Computed values

Hf3Co2Ni2Si5 in Pmm2, neutral Hf vacancy (site 2 of 2), 24-atom cell, from the pure elements / SevenNet-l3i5 (machine-learned potential) / defect formation energy 3.52 eV
In₂Ga₂SnO₈ in No. 12, neutral oxygen monovacancy (next to 3 Ga and 1 In), 39-atom host supercell, chemical potentials taken from the elemental phases / HSE06 (remark: doubtful: the cell isn't fully relaxed) / defect formation energy 3.59 eV
Zr₂Pt₃PdSi₄ in No. 115, neutral silicon monovacancy (site 2 of 3), 40-atom host supercell, chemical potentials taken from the elemental phases / GGA-PBEsol / defect formation energy 1.89 eV
MgZrPdAg in No. 216, neutral magnesium-on-zirconium antisite defect, 32-atom host supercell, chemical potentials taken from the elemental phases / r2SCAN+D3(BJ) / defect formation energy 0.02 eV
Cs₂AgAs in No. 63, neutral cesium monovacancy, 32-atom host supercell, chemical potentials taken from the elemental phases / HSE06 (remark: doubtful: it includes the strain energy of another functional's geometry) / defect formation energy 1.32 eV
Hf₂Se₃Te in No. 8, neutral copper interstitial, 36-atom host supercell, chemical potentials taken from the elemental phases / rVV10 / defect formation energy 0.69 eV
Hg2Zn4S5Se in P3m1, neutral Zn vacancy (site 2 of 4), 36-atom cell, from the pure elements / r2SCAN+D3(BJ)-ATM / defect formation energy 3.57 eV
Sc₈As₃Te₃Se in No. 166, neutral selenium-on-arsenic antisite defect, 30-atom host supercell, chemical potentials taken from the elemental phases / SevenNet-0 (machine-learned potential) / defect formation energy -0.33 eV
Mg2Sc2Au2AgZn in P-4m2, neutral Mg vacancy, 32-atom cell, from the pure elements / r²SCAN / defect formation energy 1.80 eV
Mo₄SSe₄Te₃ in No. 8, neutral sulfur-on-molybdenum antisite defect (next to 2 Se and 4 Te), 24-atom host supercell, chemical potentials taken from the elemental phases / LDA (remark: doubtful: it includes the strain energy of another functional's geometry) / defect formation energy 3.20 eV
Cd₂Zn₂SSe₃ in No. 38, neutral cadmium monovacancy, 32-atom host supercell, chemical potentials taken from the elemental phases / r²SCAN / defect formation energy 3.70 eV
PbSn2Te3 in Immm, neutral Pb vacancy, 30-atom cell, from the pure elements / GGA-PBEsol (remark: doubtful) / defect formation energy 0.68 eV
ZrPd₂Si₂ in No. 36, neutral palladium-on-silicon antisite defect (5-fold site), 30-atom host supercell, chemical potentials taken from the elemental phases / r2SCAN+D3(BJ)-ATM / defect formation energy 1.71 eV
Ag₂ZnSiTe₄ in No. 121, neutral zinc-on-silicon antisite defect, 32-atom host supercell, chemical potentials taken from the elemental phases / r2SCAN+D3(BJ) / defect formation energy -0.36 eV
Ti₂NbMo₅ in No. 139, neutral niobium-on-molybdenum antisite defect (next to 8 Mo), 32-atom host supercell, chemical potentials taken from the elemental phases / HSE06 (remark: doubtful: it includes the strain energy of another functional's geometry) / defect formation energy 0.02 eV
In₄Ga₃P₂As₅ in No. 160, neutral arsenic monovacancy (site 4 of 5), 42-atom host supercell, chemical potentials taken from the elemental phases / r²SCAN / defect formation energy 2.50 eV
ScCoTiSi₂ in No. 12, neutral scandium-on-titanium antisite defect, 30-atom host supercell, chemical potentials taken from the elemental phases / GGA-PBEsol / defect formation energy -0.12 eV
ZrPdSi in No. 62, neutral palladium-on-zirconium antisite defect, 24-atom host supercell, chemical potentials taken from the elemental phases / vdW-DF3-opt2 / defect formation energy 2.15 eV
Nb4SiC2 in Cmcm, neutral Nb vacancy (16-fold site), 42-atom cell, from the pure elements / r²SCAN / defect formation energy 3.07 eV
MgAg₃ in No. 12, neutral silver monovacancy (site 1 of 3), 32-site supercell, μ_Ag at the Ag-rich limit / r²SCAN / defect formation energy 0.87 eV
K₃HfNb₂O₉ in No. 164, neutral niobium self-interstitial, 30-atom host supercell, chemical potentials taken from the elemental phases / GGA-PBEsol / defect formation energy -0.58 eV
LaNi₄Zn₂ in No. 139, neutral lanthanum-on-zinc antisite defect, 28-atom host supercell, chemical potentials taken from the elemental phases / MACE-MPA-0 (machine-learned potential) / defect formation energy 1.34 eV
K₄HClBr₂ in No. 10, neutral copper interstitial, 32-atom host supercell, chemical potentials taken from the elemental phases / AM05 (remark: doubtful: it includes the strain energy of another functional's geometry) / defect formation energy 2.67 eV
Rb₂PtH₄ in No. 136, neutral rubidium monovacancy, 56-atom host supercell, chemical potentials taken from the elemental phases / GGA-PBEsol / defect formation energy 3.89 eV